When a Mo atom (in F4Mo; bonded to 4 F, and to 2 O of the surface) of reacted MoF6 (split into F4MoO (with O from the slab, on O and Ti) and 2 × F (on Ti)) on bare rutile TiO2(110) (coverage 0.87 per nm²) is calculated with r2SCAN on r2SCAN+rVV10 geometries (remark: other products may be lower; less sure, as electrons probably drifted into a level that the hole pulls down), the final-state partial charge on Mo from Bader analysis, including the charge of the core hole is 2.70 e and the change in adsorbate Bader electron population from the ground state to the core-hole state (overestimates electron transfer) is 0.79.
We ran HSE06 on r2SCAN+rVV10 geometries on perovskite GdScO3 ((111) film at +2% biaxial strain, space group P21/c) (remark: not checked against measurements; 4f levels left out) and found that its calculated VBM–CBM gap is 6.34 eV.
When the aqueous oxidation of the Si-Ge bond of Si(OH)3-Ge(GeH3)3 (a cluster model of SiGe) by H2O2 (3 further explicit waters, etchant at 1 mol/L, multistep oxidation) is calculated with ωB97M-V/SMD//B3LYP-D4 (remark: this method missed its lab check; ωB97M-V's barriers for Ge and SiGe are far above those from measured etch rates), the contribution of the gas-phase electronic energy to Δ‡G at T = 25 °C is -30.3 kJ/mol, the implicit solvation contribution to the free energy barrier at 25 °C is 47.9 kJ/mol, the vibrational zero-point term in the activation Gibbs energy at T = 25 °C is 7.2 kJ/mol, the thermal enthalpy contribution to ΔG‡ at 25 °C is -6.3 kJ/mol and the −TΔS‡ at 25 °C is 68.9 kJ/mol.
When F_Se in 2H-tungsten diselenide is calculated with DD-RSH-CAM (remark: unreliable, as a larger cell changes the relaxation energy greatly; this method missed its lab check on levels), the reorganisation energy λ for electron capture by a centre of charge +1 is 0.52 eV.
We ran LAK on r2SCAN geometries on an O atom (bonded to 3 Ga; 2.54 Å from the defect) at an O vacancy (charge +2; the missing O was bonded to 2 Ga and 1 Zn; nearest metals Ga at 2.1 Å, Ga at 2.5 Å, Zn at 2.6 Å, Ga at 2.9 Å and Ga at 3.3 Å) in amorphous GaZnO_x (Ga/Zn = 5/1) (remark: such values missed their lab check; a learned potential made the glass; includes a lasting rearrangement of the glass) and found that its ¹⁷O C_Q is 5.48 MHz.
We ran r2SCAN meta-GGA on an O atom (bonded to 1 In, 1 Ga and 1 Zn; 3.13 Å from the defect) at an O vacancy (charge 0; the missing O was bonded to 1 In and 2 Zn; nearest metals Zn at 1.6 Å, Zn at 1.6 Å, In at 2.1 Å, Zn at 2.8 Å and In at 3.0 Å) in amorphous In-Ga-Zn oxide (In:Ga:Zn = 1:1:2) (remark: not checked against measurements; a learned potential made the glass; with the core hole its sign may differ) and found that its O 1s binding energy shift without final-state effects, relative to the O average in the defect-free film is -0.48 eV and its defect-induced initial-state shift in the O 1s binding energy of the same atom is 0.04 eV.
When gaseous NbCl4(NHtBu) (name: (tert-butylamido)tetrachloroniobium) is calculated with ωB97X-D3(BJ), the Nb Hirshfeld charge is 0.77 e, the minimum Hirshfeld atomic charge q(Cl) is -0.22 e, the most positive Cl net atomic charge by Hirshfeld partitioning is -0.18 e and the Hirshfeld charge on the tert-butylamido ligand is 0.06 e.
We ran PW6B95-D3(BJ)//ωB97X-D3(BJ) on the protonolysis reaction Sn(CH₃)₄(g) + HI(g) → Sn(CH₃)₃I(g) + CH₄(g) and found that its ΔH_rxn at 298 K is -151.6 kJ/mol.